{"compound": "cubic perovskite VSrO3", "method": "WC", "DOS within ~0.2 eV of EF [states/eV per atom]": 0.329}